Computed values

[r2SCAN meta-GGA] Ta substituting for Ti at the (113) twin boundary in C54 TiSi2, 1.4 solute atoms per nm², with a the shortest axis and c the longest (remark: not checked against measurements; the solute's site lies off the boundary plane): lowest segregation energy relative to the same kind of site in bulk TiSi2 (negative if bound) = 0.13 eV